r2SCAN+rVV10 run on clean a-InGaZnO4 slab, surface Ga atom (bonded to 4 O, and to F of the adsorbate; 1.7 Å below the adsorbate-free surface's top heavy atom) beside intact adsorbed XeF2, at a coverage of 0.86/nm² (remark: one small patch, and a learned potential made the glass; at best metastable, as a reacted form is lower) finished: minimum Ga–O bond length = 1.83 Å, maximum bond distance r_max(Ga–O) = 2.01 Å, r(Ga_surf–F_ads) = 2.13 Å